Task: estimate the HSE06 result for the (110) face of ScHfCo$_2$ [P4/mmm] (6.6 Å thin film) (remark: doubtful).
Answer: density of states N(E) averaged over approximately E$_F$ ± 0.2 eV 0.348 states/eV per atom

Task: estimate the WC result for a (001) film of Ag$_4$Cu (slab thickness ca. 9 Å, Miller indices {111} referred to the underlying cubic lattice).
Answer: density of states N(E) averaged over approximately E$_F$ ± 0.2 eV 0.301 states/eV per atom

Task: estimate the r2SCAN result for the (100) face of Ba$_2$Sc$_2$Sb$_2$P [I4/mmm] (7.4 Å thin film).
Answer: density of states N(E) averaged over approximately E$_F$ ± 0.2 eV 0.597 states/eV per atom

Task: estimate the rev-vdW-DF2 result for the (001) face of Nb$_2$WMo$_8$ [C2/m] (6.8 Å thin film).
Answer: density of states N(E) averaged over approximately E$_F$ ± 0.2 eV 1.113 states/eV per atom

Task: estimate the r2SCAN result for the (11$\bar{2}$0) face of La$_2$AuZnSi$_2$ [P$\bar{6}$m2] (8.5 Å thin film).
Answer: density of states N(E) averaged over approximately E$_F$ ± 0.2 eV 0.663 states/eV per atom

Q: What does LDA give for a (111) film of vanadium (V) (around 8 angstroms thick, outermost vanadium swapped out for titanium)?
A: The density of states N(E) averaged over approximately E$_F$ ± 0.2 eV is 1.774 states/eV per atom and the largest local spin magnetic moment μ$_{spin}$ is 0.000 μ_B.

Q: What does PBEsol give for the (001) face of Sr$_2$O$_5$I [C2] (5.6 Å thin film)?
A: The density of states N(E) averaged over approximately E$_F$ ± 0.2 eV is 0.510 states/eV per atom.

Q: What does r2SCAN give for a (10-10) film of La$_3$In$_2$Ge (roughly 9 angstroms thick, using the ordered phase's crystallographic axes, outermost indium atoms replaced by aluminum)?
A: The density of states N(E) averaged over approximately E$_F$ ± 0.2 eV is 0.787 states/eV per atom.

Q: What does r2SCAN give for MnIr2Al3 [P4/mmm]?
A: The density of states N(E) averaged over approximately E$_F$ ± 0.2 eV is 0.289 states/eV per atom, the spin polarization ratio near the Fermi energy is -18.87 % and the largest local spin magnetic moment μ$_{spin}$ is 3.023 μ_B.

Q: What does r2SCAN give for Pd$_6$CuAl$_2$ [Fmmm]?
A: The density of states N(E) averaged over approximately E$_F$ ± 0.2 eV is 0.318 states/eV per atom.

Q: What does r²SCAN+D3(BJ) give for the (11$\bar{2}$0) face of TiCuAl$_2$ [R$\bar{3}$m] (5.6 Å thin film)?
A: The density of states N(E) averaged over approximately E$_F$ ± 0.2 eV is 0.658 states/eV per atom.

Q: What does r2SCAN give for the (110) surface of MgTiZn2 [Fm-3m] (11.1 Å film)?
A: The density of states N(E) averaged over approximately E$_F$ ± 0.2 eV is 0.609 states/eV per atom.

Task: estimate the r2SCAN result for the (110) face of YSc$_4$ [I4/mmm] (9.3 Å thin film).
Answer: density of states N(E) averaged over approximately E$_F$ ± 0.2 eV 2.445 states/eV per atom

Task: estimate the r²SCAN+rVV10+SOC result for a sheet of ordered ZrS$_{0.5}$Se$_{0.5}$Te [Pm] (4L).
Answer: density of states N(E) averaged over approximately E$_F$ ± 0.2 eV 0.141 states/eV per atom

Task: estimate the BLYP result for the (100) face of BaZn$_2$Bi$_2$ [I4/mmm] (5.0 Å thin film).
Answer: density of states N(E) averaged over approximately E$_F$ ± 0.2 eV 0.731 states/eV per atom

Task: estimate the PBEsol result for the (010) surface of NiCu5 [Amm2] (3.8 Å film).
Answer: density of states N(E) averaged over approximately E$_F$ ± 0.2 eV 0.496 states/eV per atom, spin polarization ratio near the Fermi energy -20.88 % and largest local spin magnetic moment μ$_{spin}$ 0.498 μ_B

Q: What does HSE06 give for the (110) face of MgZr$_2$Pt [P4mm] (11.7 Å thin film)?
A: The density of states N(E) averaged over approximately E$_F$ ± 0.2 eV is 0.519 states/eV per atom.

Task: estimate the PBEsol result for La2PtSe [R-3m].
Answer: density of states N(E) averaged over approximately E$_F$ ± 0.2 eV 0.644 states/eV per atom, Voigt–Reuss–Hill shear modulus 26.98 GPa, polycrystalline Young's modulus (Hill) 71.89 GPa, elastic modulus C$_{11}$ 106.3 GPa, elastic modulus C$_{12}$ 45.67 GPa and elastic modulus C$_{13}$ 55.05 GPa

Task: estimate the PBEsol result for a (001) film of YSc$_2$Te$_4$ (roughly 13 angstroms thick, using the ordered phase's crystallographic axes, outermost tellurium atoms replaced by selenium).
Answer: density of states N(E) averaged over approximately E$_F$ ± 0.2 eV 0.565 states/eV per atom

Q: What does r²SCAN+D3(BJ) give for a sheet of NbW$_3$S$_8$ [Pm] (2L)?
A: The density of states N(E) averaged over approximately E$_F$ ± 0.2 eV is 0.273 states/eV per atom.

Task: estimate the optB88-vdW result for the (11$\bar{2}$0) face of ZrNbCAs [P$\bar{3}$m1] (5.0 Å thin film).
Answer: density of states N(E) averaged over approximately E$_F$ ± 0.2 eV 0.579 states/eV per atom

Task: estimate the r2SCAN result for the (100) face of ScRhAu$_2$ [I$\bar{4}$m2] (4.0 Å thin film) (remark: doubtful).
Answer: density of states N(E) averaged over approximately E$_F$ ± 0.2 eV 0.439 states/eV per atom

Task: estimate the HSE06 result for the (100) face of Ti$_2$TaNi$_2$Al$_5$ [P4/mbm] (8.6 Å thin film).
Answer: density of states N(E) averaged over approximately E$_F$ ± 0.2 eV 0.263 states/eV per atom

Task: estimate the vdW-DF-cx result for the (010) face of TiNbRu$_3$Al [Amm2] (6.4 Å thin film).
Answer: density of states N(E) averaged over approximately E$_F$ ± 0.2 eV 0.671 states/eV per atom

Task: estimate the BLYP result for D019 Ti$_3$Sn.
Answer: density of states N(E) averaged over approximately E$_F$ ± 0.2 eV 1.150 states/eV per atom

Q: What does r2SCAN give for the (010) surface of Pd4AuIn [C2/m] (5.9 Å film)?
A: The density of states N(E) averaged over approximately E$_F$ ± 0.2 eV is 0.674 states/eV per atom.

Task: estimate the r2SCAN result for the (100) face of CaAu$_2$In$_2$ [I4/mmm] (4.3 Å thin film).
Answer: density of states N(E) averaged over approximately E$_F$ ± 0.2 eV 0.567 states/eV per atom

Task: estimate the r²SCAN+SOC result for MgScZr$_2$ [P4mm].
Answer: density of states N(E) averaged over approximately E$_F$ ± 0.2 eV 1.142 states/eV per atom and Fermi-surface average of v$_F$ 2.006 10⁵ m/s

Task: estimate the PBEsol result for the (110) surface of Mg5NiZn4 [P4/mmm] (6.7 Å film) (remark: doubtful).
Answer: density of states N(E) averaged over approximately E$_F$ ± 0.2 eV 0.453 states/eV per atom

Task: estimate the PBEsol result for the (100) surface of V5Pd [C2/m] (17.7 Å film).
Answer: density of states N(E) averaged over approximately E$_F$ ± 0.2 eV 1.019 states/eV per atom

Task: estimate the rVV10 result for a sheet of ZrReSe$_4$ [C2/m] (2L) (remark: doubtful: the cells may differ in a second way, such as a distortion that only some of them made, so their differences needn't come from the stated change).
Answer: density of states N(E) averaged over approximately E$_F$ ± 0.2 eV 0.443 states/eV per atom

Q: What does N12 give for a (010) film of Ni$_2$SnSb (roughly 10 angstroms thick, using the ordered phase's crystallographic axes, outermost tin atoms replaced by gold)?
A: The density of states N(E) averaged over approximately E$_F$ ± 0.2 eV is 0.625 states/eV per atom.